First-principles data

[r2SCAN] VNi2Ir2 (C2/m): enthalpy of formation = -0.26 eV per atom
[r2SCAN] V4PtGa (Cmc21): enthalpy of formation = -0.35 eV per atom
[r²SCAN+U] Rb2Ba2NpO6 (C2/m): enthalpy of formation = -2.72 eV per atom
[r²SCAN+rVV10] RbCu2ICl2 (P21/m): enthalpy of formation = -1.05 eV per atom
[r²SCAN+rVV10] Tl2PbGeCl6 (C2/m): enthalpy of formation = -1.17 eV per atom
[r2SCAN] SrPt3As (P4mm): enthalpy of formation = -0.78 eV per atom
[r2SCAN] Sc4IrZn3 (P4/mmm): enthalpy of formation = -0.59 eV per atom
[r2SCAN] Ti3Al5 (Pmmm): enthalpy of formation = -0.45 eV per atom
[r2SCAN] CrRhAs2 (Pmn21): enthalpy of formation = -0.45 eV per atom
[r²SCAN+rVV10] CsBa2YI8 (P2/m): enthalpy of formation = -1.79 eV per atom
[r2SCAN] Ca9Fe2N8 (C2/m): enthalpy of formation = -0.88 eV per atom
[r2SCAN] VWMo (Amm2): enthalpy of formation = -0.11 eV per atom